Computed values

## NbFeSb (niobium iron antimonide) [F-43m], +6.75% shear strain between [001] and [110]
r2SCAN results
minimum optical phonon frequency ω_min at the Γ point (imaginary modes negative): 204.7 1/cm

## BeSiZr [P63/mmc], +1.5% biaxial strain in the (10-10) plane, other dimensions held
r2SCAN results
minimum optical phonon frequency ω_min at the Γ point (imaginary modes negative): 170.3 1/cm

## K2TaSbO6 [P4/mmm]
MACE-MPA-0 (machine-learned potential) results
minimum optical phonon frequency ω_min at the Γ point (imaginary modes negative): 53.45 1/cm

## ScPO4 (scandium orthophosphate) [I-4], +2.4% biaxial strain in the (001) plane, other dimensions held
PBE results
minimum optical phonon frequency ω_min at the Γ point (imaginary modes negative): 108.5 1/cm